DFT results

Formula  Symmetry  System  experiment  Functional  Remark  Result
Ti3Co3GeSi2  P-62m  +2% axial strain in the [1-100] direction  -  MACE-MPA-0 (machine-learned potential)  -  mean atomic volume 13.4 Å³/atom
magnesium hydride (MgH2)  Imma  initial structure: Imma  -  GGA-PBEsol  -  energy relative to the rutile phase 129.2 meV atom⁻¹
Nb2CN  R-3m  +1.6% uniaxial strain along [0001]  -  r²SCAN  -  lowest optical-branch frequency at the BZ center (negative for an imaginary mode) 159.2 1/cm
YCu2InO4  C2/m  -  -  MACE-MPA-0 (machine-learned potential)  -  mean atomic volume 15.2 Å³/atom
Fe3Pt2Ni3  P4mm  -  -  rev-vdW-DF2  -  mean atomic volume 12.3 Å³/atom
rhombohedral germanium monotelluride  -  +1.6% (11-20) biaxial strain  GeTe (R3m): hole mass = 0.3 m_e (2e+20 carriers per cm³, density-of-states)  GGA-PBEsol  doubtful: the gap is so narrow that the bands may be inverted  hole effective mass (harmonic mean over directions) 0.137 m0
Ga3AlAs3Bi  Amm2  -  -  PET-OMAD-S+D3(BJ) (machine-learned potential)  -  heat of formation -0.15 eV/atom
ordered PbHf0.5Ti0.5O3  Pmm2  -3% (001) biaxial strain  -  GGA-PBE  -  calculated E_g^dir 2.434 eV
CuAu-I Ga0.5Al0.5As  -  (001)-plane biaxial strain: +2%, cell clamped out of plane  -  PET-OMat-S (machine-learned potential)  -  ΔE vs. the undeformed cell 8.230 meV atom⁻¹; average in-plane normal stress (+ tensile, − compressive) 2.672 GPa
CoNiSe2  P-3m1  at 2.5 GPa  -  GGA-PBEsol  -  calculated VBM–CBM gap 0.00 eV
ordered Sn0.5Si1.5Ge3Pb  P31m  -2.4% (0001) biaxial strain  -  MS2  -  average in-plane normal stress (+ tensile, − compressive) -3.166 GPa
PtFe2  P-3m1  -  -  LAK  doubtful: it includes the strain energy of another functional's geometry  heat of formation -0.07 eV/atom